Simulation summary

- the reaction SiH4* → SiH3* + H* on Rh(211) precovered with 5.6 Cl per nm², 1.07 nm² cell: RPBE//rev-vdW-DF2 (remark: not checked against measurements; an adsorbed state may be short-lived; only a state on top of the layer, and a chemisorbed one may have been missed; it may split as it lands) energy of reaction with all species adsorbed separately -1.45 eV
- H elimination from SiH₃OC(CH₃)(CHC(CH₃)(O))* on Ni/Si-terminated NiSi(010), lattice axes ordered b < a < c, yielding SiH₂OC(CH₃)(CHC(CH₃)(O))* + H*: r2SCAN+rVV10//rev-vdW-DF2 (remark: not checked against measurements; a lower, chelated state may have been missed) energy of reaction with all species adsorbed separately -0.74 eV
- the reaction N2H4* → NH2NH* + H* on Ru(0001) precovered with 1.9 (MeCp) per nm², 1.59 nm² cell: RPBE//rev-vdW-DF2 (remark: not checked against measurements) energy of reaction with all species adsorbed separately -0.52 eV
- ligand loss from adsorbed Al(N(CH₃)₂)3I to adsorbed Al(N(CH₃)₂)2I plus adsorbed N(CH₃)₂ on D0₂₃ ZrAl₃(110) with Al termination: rev-vdW-DF2 (remark: this method puts whole depositions too far uphill) energy of reaction with all species adsorbed separately -1.34 eV
- dissociation of adsorbed AlH(CH₃)Cl into adsorbed Al(CH₃)Cl and H on the Al/Ru-terminated RuAl(110) surface: r2SCAN+rVV10//rev-vdW-DF2 (remark: this method puts whole depositions too far uphill; the slab's lower magnetic state isn't used) energy of reaction with all species adsorbed separately -0.02 eV
- surface step Ni(NO)(ads) → Ni(ads) + NO(ads) on Ni₂Al₃(101̄1) with Al termination: r2SCAN+rVV10//rev-vdW-DF2 (remark: this method puts whole depositions too far uphill; a ligand is bound by another atom than usual) energy of reaction with all species adsorbed separately -1.08 eV
- reaction Hf(NH2)CpCl* → HfCpCl* + NH2* on Hf/N-terminated HfN(100): rev-vdW-DF2 (remark: this method puts whole depositions too far uphill) energy of reaction with all species adsorbed separately 0.59 eV
- loss of one H atom from adsorbed CHNCH to the Pt(111) surface, leaving CHNC* and H*: optB88-vdW//rev-vdW-DF2 (remark: not checked against measurements) energy of reaction with all species adsorbed separately 0.31 eV
- the reaction Mo(N(CH3)2)4* → Mo(N(CH3)2)3* + N(CH3)2* on Mo/Si-terminated tetragonal MoSi2(110): RPBE//rev-vdW-DF2 (remark: this method puts whole depositions too far uphill) energy of reaction with all species adsorbed separately -1.18 eV
- the reaction CH3CH2OH* → CH2CH2OH* + H* on Ir(111) precovered with 1.9 (MeCp) per nm², 1.61 nm² cell: r2SCAN+rVV10//rev-vdW-DF2 (remark: not checked against measurements) energy of reaction with all species adsorbed separately -0.24 eV
- δ-ZnCl2(100), ligand transfer Cl* + Sn(acac)2 → acac* + SnCl(acac), which hands acac to a top Zn atom (originally bonded to 4 Cl), 1.82 nm² cell: rev-vdW-DF2//r2SCAN+rVV10 (remark: not checked against measurements; the product has a lower form) reaction energy ΔE = E(separated products) − E(separated reactants) 0.39 eV
- H abstraction from H₂O* to give OH* and H* on Mo(110) bearing 1.7 PhEt per nm², 1.75 nm² cell, PhEt: ethylbenzene: optB88-vdW//rev-vdW-DF2 (remark: not checked against measurements; the search may have missed a lower arrangement of the layer) energy of reaction with all species adsorbed separately -1.39 eV
- Si(100)-(2×1), with one F on each dimer atom, etch step (*Ge)(*Si)(*SiF)SiF + F2(g) → (*Si)(*SiF)SiF2 + *GeF (F2 breaking the Si-Ge back bond; Ge in place of one of the site's Si neighbours), 1.18 nm² cell: rev-vdW-DF2//r2SCAN+rVV10 (remark: not checked against measurements) product energy minus the sum of the isolated reactant energies -6.14 eV
- reaction Al(N(CH3)2)(dmap)* → Al(N(CH3)2)* + dmap* on Al/Cu-terminated η2-CuAl(001) (axes b < c < a), dmap: 1-dimethylamino-2-propoxide: RPBE//rev-vdW-DF2 (remark: this method puts whole depositions too far uphill) energy of reaction with all species adsorbed separately 0.41 eV
- low-cristobalite SiO₂(101) surface with 4.9 F per 100 Å², etch step (*O)3SiF + ClF3(g) → (*O)2SiF2 + *OClF2 (ClF3 breaking the Si-O back bond), 1.63 nm² cell: HSE06-D3(BJ)//r2SCAN+rVV10 (remark: not checked against measurements) net energy change from non-interacting reactants to product at the preferred site among those tested -0.05 eV